{"formula": "strontium zinc oxide", "sg": "P3₁21", "xc": "r2SCAN meta-GGA", "shear modulus [GPa]": 33, "Young's modulus [GPa]": 89}
{"formula": "bismuth arsenate", "sg": "P2₁/c", "xc": "r2SCAN meta-GGA", "shear modulus [GPa]": 42, "Young's modulus [GPa]": 108}
{"formula": "HfRhZn", "sg": "Cmcm", "xc": "r2SCAN meta-GGA", "shear modulus [GPa]": 69, "Young's modulus [GPa]": 182}
{"formula": "Ti₃ZnB₄", "sg": "Pmmm", "xc": "r2SCAN meta-GGA", "shear modulus [GPa]": 184, "Young's modulus [GPa]": 423}
{"formula": "MgZnS₂", "sg": "P4̄m2", "xc": "r2SCAN meta-GGA", "shear modulus [GPa]": 27, "Young's modulus [GPa]": 70}
{"formula": "Hf₅Sn₄", "sg": "P6₃/mcm", "xc": "r2SCAN meta-GGA", "shear modulus [GPa]": 70, "Young's modulus [GPa]": 175}
{"formula": "barium zincate", "sg": "P3₁21", "xc": "r2SCAN meta-GGA", "shear modulus [GPa]": 36, "Young's modulus [GPa]": 97}
{"formula": "Nb₄O₅", "sg": "P4₂/nmc", "xc": "r2SCAN meta-GGA", "shear modulus [GPa]": 127, "Young's modulus [GPa]": 325}